Simulation summary

[PBE] Mn3Fe2Ni5 (P4/mmm), +0.75% biaxial strain in the (001) plane: strain normal to the (001) plane = -0.829 %
[PBEsol] stannite ZnCu₂GeSe₄, ε_biax = +1% in the (001) plane: strain normal to the (001) plane = -1.263 %
[PBEsol] Al₃Ga₃Zr₂ (I-4m2, no. 119), ε_biax = -1.6% in the (001) plane: strain normal to the (001) plane = 0.780 %
[PBEsol] BiNd₂O₂ (I4/mmm, no. 139), ε_biax = -1% in the (001) plane: strain normal to the (001) plane = 0.973 %
[rev-vdW-DF2] α-PbO (P4/nmm, no. 129), ε_biax = +1.5% in the (001) plane: strain normal to the (001) plane = -2.424 %
[PBEsol] Ni₂PtCo₉ (P4/mmm, no. 123), ε_biax = +3% in the (001) plane: strain normal to the (001) plane = -3.656 %
[PBEsol] Nb₂MgO₆ (P4₂/mnm, no. 136), ε_biax = -1% in the (001) plane: strain normal to the (001) plane = 0.677 %
[PBE] SiZrO₄ (I-4m2, no. 119), ε_biax = -3.6% in the (001) plane: strain normal to the (001) plane = 3.572 %